Simulation summary

| compound | symmetry | functional | cell volume per atom [Å³ per atom] |
|---|---|---|---|
| ordered Mg0.5Cd0.5S0.5Se0.5 | P3m1 | PBE+D3(BJ) | 25.8 |